N12-SX gives AgNCO (Cmcm) (at 8 gigapascals) a calculated minimum direct energy gap of 2.600 eV.